First-principles data

With r2SCAN+D4, we obtain for P4S6I2 (space group #1) a theoretical smallest valence-to-conduction band separation at the same k-point of 2.23 eV.

Calculations on RaHgSe2 (space group #38) with HSE06 hybrid DFT yield a theoretical smallest valence-to-conduction band separation at the same k-point of 2.04 eV.

Calculations on cubic double perovskite Ba2AgIO6 with HSE06 hybrid DFT yield a theoretical smallest valence-to-conduction band separation at the same k-point of 1.60 eV.

With HSE06 hybrid DFT, we obtain for BaBOF3 (space group #40) a theoretical smallest valence-to-conduction band separation at the same k-point of 8.03 eV.

With HSE06 hybrid DFT, we obtain for RbCo2TeO6 (space group Ama2) a theoretical smallest valence-to-conduction band separation at the same k-point of 3.71 eV.

With HSE06 hybrid DFT, we obtain for 6H hexagonal perovskite BaFeO2F a theoretical smallest valence-to-conduction band separation at the same k-point of 3.89 eV.

Calculations on ScAl2N3 (space group #36) with HSE06 hybrid DFT yield a theoretical smallest valence-to-conduction band separation at the same k-point of 4.18 eV.

Calculations on Rb2HgPdF6 (space group #225) with HSE06 hybrid DFT yield a theoretical smallest valence-to-conduction band separation at the same k-point of 2.75 eV and a mass per unit volume of 5.58 g/cm^3.

With HSE06 hybrid DFT, we obtain for MgCl2 (anhydrous magnesium chloride) (space group #189) a theoretical smallest valence-to-conduction band separation at the same k-point of 4.80 eV. In experiments on MgCl2 (R-3m), the band gap is 9.2 eV.

With r2SCAN+U, we obtain for K3VF5 (space group #193) a theoretical smallest valence-to-conduction band separation at the same k-point of 3.70 eV.

Calculations on Sr(N3)2 (strontium diazide) (space group #70) with r2SCAN meta-GGA yield a theoretical smallest valence-to-conduction band separation at the same k-point of 4.16 eV.

With GGA-PBE, we obtain for NaSrYI6 (space group P-31c) a theoretical smallest valence-to-conduction band separation at the same k-point of 3.22 eV.